First-principles data

HSE06+BSE predicts that orthorhombic SeO₂ (Pmc2₁, No. 26) (at 2 GPa) has a ground-state direct-exciton binding energy of 1.091 eV, a lowest optically allowed excitonic transition energy of 4.488 eV and a refractive index at 589 nm including excitonic effects of 2.170. In the lab, SeO2 (P42/mbc) at ambient pressure shows a refractive index of 1.76 (at 589 nm).